Calculated properties

At the r2SCAN+rVV10 level, AlSb (space group F-43m) shows a relative energy of the rock-salt structure of 272 meV atom⁻¹.